Calculated properties

Task: estimate the r2SCAN result for Rh3Sn (space group Pm-3m).
Answer: V/N 15.1 Å3/atom